Simulation summary

| Formula | Space group | Case | Functional | Result |
|---|---|---|---|---|
| intermediate in the aqueous cleavage of the Ga-N bond of [Ga(OH)3-NH2]⁻ (a cluster model of GaN in an alkali) by HCl | - | 3 further explicit waters, etchant at 1 mol/L, its parts already together, a path on which the metal first binds the new group; at this point: with the bond whole and a new group other than water on the metal | B3LYP-D4/C-PCM | Ga-N distance (bond to the leaving group) 2.100 Å; Ga-Cl distance (new bond) 2.513 Å; angle between the new bond and the bond to the leaving group 178 degrees |
| Lu3Cu4Si4 | Immm | r2SCAN-relaxed structure, a < b < c | PBEsol | mean Fermi velocity 6.03 ×10⁵ m/s |